(100) MnFe3PtNi3 surface [Imm2, orthorhombic], 8.9 Å thick film by DFT-r2SCAN -> surface energy 2.24 J/m²
(010) Y2NiGe6 surface [Amm2, orthorhombic], 4.0 Å thick film by PET-OMat-S (machine-learned potential) -> surface energy 0.93 J/m²